DFT results

| crystal | symmetry | system | method | remark | result |
|---|---|---|---|---|---|
| tetragonal P42/nmc ZrO2 with La substituting 3.12% of the cation sites and F substituting 1.56% of the anion sites | - | zero stress, one Zr31LaO63F special quasirandom structure (SQS) | r²SCAN+rVV10 | this method missed its lab check | mean static permittivity (at fixed strain) 50.3; lowest principal static permittivity (at fixed strain) 19.0; middle principal static permittivity (at fixed strain) 65.7; highest principal static permittivity (at fixed strain) 66.1 |
| amorphous In-Zn-O with In:Zn = 1:1 | - | O atom (bonded to 2 In and 1 Zn; 1.80 Å from the defect) at an O vacancy holding one H (charge +1; as H on metal; the missing O was bonded to 3 In and 1 Zn; nearest metals In at 2.0 Å, In at 2.3 Å, In at 2.5 Å, Zn at 2.6 Å and Zn at 2.6 Å) | r²SCAN | not checked against measurements; a learned potential made the glass; without the cell's charged background, about 0.2 eV higher per unit of positive charge; with the core hole its sign may differ | initial-state O 1s binding-energy shift (relative to its element's mean in the defect-free film) -0.39 eV; initial-state O 1s binding-energy shift (relative to the same atom without the defect) -0.35 eV |
| 4H-SiC | P63mc, hexagonal | Vac_C, 4H polytype, charge +1, spin 1/2, on the quasi-cubic site of C, about Cs symmetry, nucleus: C with 4 Si at 1.86 to 1.89 Å, 4.87 Å from the atom with the most spin, mean of 4 alike | DD-PBE0 on HSE06 geometries | - | isotropic ¹³C hyperfine coupling a 17.8 MHz; axial ¹³C hyperfine coupling b (A∥ = a + 2b) 2.63 MHz; net spin on the atom (in its Voronoi cell) 0.028 electrons |
| ion-pair production in the gas phase (e + PtCl2(CO) → CO⁺ + PtCl2⁻ + e) | - | - | CCSD(T)//ωB97X-D3(BJ) | not checked against measurements | thermochemical threshold energy at 0 K 11.98 eV |
| O(2×2)/Ru(0001) surface with hcp-site O at 1/4 ML coverage | - | surface Ru atom (bonded to 9 Ru, and to I of the adsorbate; 1.2 Å below the adsorbate-free surface's top heavy atom) beside intact adsorbed EtI, coverage 0.99 × 10¹⁴ cm⁻² | r²SCAN ΔSCF on r²SCAN+rVV10 geometries | its lab check passed, but had no case like this | core-level Ru 3d5/2 binding energy (from the Fermi level, calibrated to one measured line) 279.59 eV; core-level Ru 3d5/2 binding-energy shift (relative to the substrate's own line) -0.41 eV; initial-state part of the Ru 3d5/2 shift (relative to the substrate's own line) -0.39 eV; final-state (screening) part of the Ru 3d5/2 shift (relative to the substrate's own line) -0.02 eV |
| zincblende Si0.5Ge0.5 | - | O_i-O_i associate, ordered alloy, charge state 0 | r²SCAN | such values missed their lab check; one k-point can split like atoms by about 0.3 eV | initial-state Ge 2p binding-energy shift from the perfect crystal (one atom 6.5 Å from the defect's centre) 0.08 eV |
| amorphous In-Ga-Zn oxide (In:Ga:Zn = 1:1:4) | - | 12 In atoms, defect-free, quenched sample 1 | r²SCAN | not checked against measurements; a learned potential made the glass | mean initial-state In 1s binding-energy shift (of the 9 bonded to 5 O, relative to the mean of all) -0.04 eV |
| monoclinic HfO2 | P21/c | Cu on Hf's site, charge -3 | r²SCAN | - | Bader charge of O (mean over 3 atoms 3.1 Å from the defect's centre) -1.31 e; Bader charge of Hf (one atom 3.3 Å from the defect's centre) 2.64 e; Bader charge of Hf (one atom 3.4 Å from the defect's centre) 2.63 e; Bader charge of Hf (mean over 3 atoms 3.5 Å from the defect's centre) 2.64 e; Bader charge of Hf (one atom 4.0 Å from the defect's centre) 2.62 e |
| the Σ11 (332)[1-10] symmetric tilt grain boundary in diamond-cubic C | - | - | HSE | not checked against measurements | grain boundary energy 2.403 J/m² |
| GaN (0001) face covered with adsorbed hydrogen | - | reaction H(g) + H* → H2(g) (abstraction by a radical) at a surface Ga atom, three-quarters of the surface atoms H-terminated, A = 1.05 nm² per cell | HSE06-D3(BJ)//r²SCAN+rVV10 | not checked against measurements | reaction energy (from the separated reactants to the separated products) -0.95 eV; reaction energy (from the separated reactants to the adsorbed products, before desorption) -1.21 eV; desorption energy of the gaseous product 0.25 eV |
| H-terminated Ge(111) except at the reaction site | - | reaction Cl* + H* → HCl(g) (recombinative desorption) at two neighbouring top atoms (Ge-Cl and Ge-H), 1.25 nm² slab cell | r²SCAN+rVV10 | not checked against measurements | reaction energy (to the separated products) 2.40 eV |
| polar o-ZrO2 with 3.12% of the cations replaced by Ba and 1.56% of the O sites left vacant as compensation | - | (111) thin film, in-plane biaxial strain -1%, one Zr31BaO63 quasirandom supercell, homogeneous ferroelectric switching along the Pbcm path in which O²⁻ penetrates the cation planes | GGA-PBEsol | not checked against measurements | switching barrier 123.2 meV per formula unit; energy of the reversed state relative to the start, with the dopants left in place -2.3 meV per formula unit; spontaneous polarization (half the charge switched along c) 62.2 μC/cm² |
| Co/Si-terminated CoSi(100) with one Si atom 3.0 Å below the surface replaced by Ta | - | - | rev-vdW-DF2 | this method missed its lab check on pure metals; the clean slab may be magnetic | substitution energy (Ta taken from solid Ta, Si returned to solid Si) 1.17 eV |
| PtSi (100) | Pnma, orthorhombic | outer planes as cut: Si/Pt2/Si/Si at depths of 0.0/1.0/2.0/2.8 Å, axes: 5.7 × 3.6 × 6.0 Å | rev-vdW-DF2 | not checked against measurements | surface energy 1.66 J/m2 |
| Co/Pd(111) (single adatom) | - | - | GGA-PBEsol | the same calculation in r2SCAN+rVV10 missed its lab check on barriers | hopping diffusion barrier in the easiest direction 0.168 eV |
| amorphous SiO2 surface with 4.1 OH groups per nm² | - | band of the C-H stretch of CH3 bonded to N (the lower in wavenumber of 2 such; 2 modes per cell) at the reacting site after the step O-H* + SiMe2(NMe2)2 → O-SiMe(NMe2)2* + CH4, lateral cell size 1.5 nm² | rev-vdW-DF2 | such values missed their lab check in r2SCAN+rVV10; one small patch, and a learned potential made the glass; the product may have lower forms | harmonic wavenumber (intensity-weighted mean) 2872 cm-1 |
| process CH3C(O)OOH + SiH2F(SiH3) → CH3COOH + SiH2F(OSiH3) in the aqueous phase | - | 1 M undissociated species in pure water, implicit solvent only | r²SCAN-D4/SMD//B3LYP-D4 | checked against only a few measurements | Gibbs energy of reaction at 25 °C -518.0 kJ/mol |
| amorphous mixed oxide of indium, gallium and zinc in the atomic proportions 3:1:2 | - | O atom (bonded to 2 In and 1 Zn; 3.47 Å from the defect) at an O vacancy holding one H (charge +1; as H on metal; the missing O was bonded to 1 In and 3 Zn; nearest metals Zn at 2.0 Å, In at 2.1 Å, Zn at 2.4 Å, Zn at 2.5 Å and Zn at 3.4 Å) | r²SCAN | not checked against measurements; a learned potential made the glass; without the cell's charged background, about 0.2 eV higher per unit of positive charge; with the core hole its sign may differ | initial-state O 1s binding-energy shift (relative to its element's mean in the defect-free film) 0.14 eV; initial-state O 1s binding-energy shift (relative to the same atom without the defect) 0.02 eV |
| reaction SiHFClBr(g) + e⁻ → SiHFBr⁺(g) + Cl(g) + 2e⁻ | - | - | PBE0-D3(BJ)//ωB97X-D3(BJ) | not checked against measurements | thermochemical threshold energy at 0 K 12.73 eV |
| amorphous In-Ga-Zn oxide (In:Ga:Zn = 5:1:6) | - | O atom (neighbours Zn at 1.95 Å (which has 4 O), Zn at 1.95 Å (4 O), Zn at 2.02 Å (4 O), In at 2.26 Å (6 O); 2.46 Å from the defect) at an O vacancy holding two H (charge +1; as two H on metals; the missing O was bonded to 2 In and 1 Ga; nearest metals Ga at 1.7 Å, In at 2.1 Å, Zn at 3.1 Å, In at 3.3 Å and Zn at 3.3 Å) | LAK on r²SCAN geometries | a learned potential made the glass; the structure isn't a minimum in HSE06; this form is never the stable one in HSE06 | isotropic ¹⁷O hyperfine coupling -48.2 MHz; principal ¹⁷O hyperfine value (smallest in size) -29.7 MHz; principal ¹⁷O hyperfine value (middle in size) -30.1 MHz; principal ¹⁷O hyperfine value (largest in size) -84.7 MHz |
| the gas-phase ion-pair formation e⁻ + ZrF2Cl → ZrFCl⁺ + F⁻ + e⁻ | - | - | r²SCAN-D4//ωB97X-D3(BJ) | not checked against measurements | thermochemical threshold energy at 0 K 10.80 eV |
| fluorine-terminated m-ZrO2(-111) with a F surface density of 18.0 nm⁻² | - | reaction ZrH3* + F* + SiH4(g) → ZrH4* + SiH3F(g) at a top Zr atom (originally bonded to already come out onto the surface, 6.4 Å from its site, and has 6 F), rebuilt surface, 1.33 nm² simulation cell | rev-vdW-DF2//r²SCAN+rVV10 | not checked against measurements; includes a rearrangement of the surface; the surface has many rebuilt forms, and lower ones may exist; the surface is metastable, as it has a lower form | reaction energy of the ligand's uptake 0.99 eV |
| gas-phase ion-pair formation e⁻ + AsMe2(NCO) → AsMe(NCO)⁺ + CH3⁻ + e⁻ | - | - | B2GP-PLYP-D3(BJ)//ωB97X-D3(BJ) | not checked against measurements | thermochemical threshold energy at 0 K 10.63 eV |
| the gas-phase ion-pair formation e⁻ + OSiMe3 → SiMe3⁺ + O⁻ + e⁻ | - | parent molecule: trimethylsiloxyl radical | CCSD(T)//ωB97X-D3(BJ) | not checked against measurements | thermochemical threshold energy at 0 K 9.76 eV |